Computed values

| Compound | Theory | Remark | Result |
|---|---|---|---|
| isolated Cu adatom on Cu(100) with 0.25 ML of Al substituted into the surface layer | transition-state theory on r²SCAN+rVV10 | not checked against measurements; the added element's arrangement is assumed | surface-diffusion hop rate per path, lowest-barrier direction, 25 °C 340 s⁻¹; surface-diffusion hop rate per path, lowest-barrier direction, 100 °C 36000 s⁻¹; surface-diffusion hop rate per path, lowest-barrier direction, 250 °C 7.1e+06 s⁻¹; surface-diffusion hop rate per path, lowest-barrier direction, 400 °C 1.3e+08 s⁻¹ |
| a single Cu adatom on two layers of pseudomorphic Pt on Ru(0001) | transition-state theory on r²SCAN+rVV10 | not checked against measurements; the added element's arrangement is assumed; only a scale, as the barrier is under 3 kT | surface-diffusion hop rate per path, lowest-barrier direction, 400 °C 1.4e+11 s⁻¹ |